Computed values

Calculations on a Ga atom (neighbours O at 1.90, 1.91, 1.91 and 2.01 Å; H at 1.73 Å; nearest metal Zn at 3.05 Å; 1.73 Å from the defect) at an O vacancy holding one H (charge +1; as H on metal; the missing O was bonded to 3 In and 1 Ga; nearest metals Ga at 1.9 Å, In at 2.2 Å, In at 2.4 Å, In at 2.6 Å and Ga at 3.6 Å) in amorphous-phase InGaZnO4 with LAK ΔSCF on r2SCAN geometries (remark: not checked against measurements; a learned potential made the glass; without the cell's charged background, about 0.2 eV higher per unit of positive charge) yield a Ga 2p core-level shift (CLS) from the mean Ga binding energy in the pristine film of 0.51 eV.